DFT results

MgPbSe2 (magnesium lead selenide) (P-3m1, #164) / r2SCAN / theoretical density: 6.447 g/cm³ / average nearest-neighbour interatomic distance: 2.860 angstrom / lattice parameter a: 4.058 angstrom / unit-cell edge length c: 7.035 angstrom / average distance from the Pb site to its 6 nearest neighbors: 3.091 angstrom
ScPtGa (P63/mmc) / BEEF-vdW / lowest optical phonon frequency at Γ (imaginary shown as negative): 55.73 cm^-1
Cu2GaBSe4 (I-4, #82) / PET-MAD-S 1.6 (machine-learned potential) / E_f: -0.4 eV/atom
intermetallic Co2FeGa (P4/mmm, #123) / r²SCAN+SOC / N(E) within ~0.4 eV of E_F: 0.537 states/eV per atom / maximum atom-resolved spin moment: 2.950 μ_B / maximum absolute m_orb over all atomic sites: 0.042 μ_B
BaGa2B2O7 (R32, #155) / r2SCAN / average ε_∞: 2.563 / directionally averaged long-wavelength refractive index: 1.601 / refractive index difference n_e − n_o: -0.038
ordered Ta0.5Nb0.5B2 (Pmma, #51), (2,2) superlattice / PBEsol / compression modulus: 311 GPa
RbLiZnF6 (rubidium lithium zinc fluoride) (P312, #149) / TASK (remark: doubtful: a missing or small moment may come from starting with too little spin, or none) / N(E) within ~0.2 eV of E_F: 1.194 states/eV per atom
Mg2Cu3S4Te (R3m, #160) / PET-OMat-S (machine-learned potential) (remark: without LO-TO splitting) / highest optical phonon frequency at Γ: 392 cm^-1
GaAl4N5 (Immm), at 3 GPa / SCAN+rVV10 / mean atomic volume: 8 Å³/atom
Mg7Zn (Fm-3m) / HSE06 / theoretical band-gap energy: 0.0 eV
Sn2GeSe3 (P3m1, #156) / LDA (remark: without LO-TO splitting) / highest optical phonon frequency at Γ: 180 cm^-1
intermetallic NiSn (Pm-3m, #221) / PBEsol+SOC / N(E) within ~0.2 eV of E_F: 0.570 states/eV per atom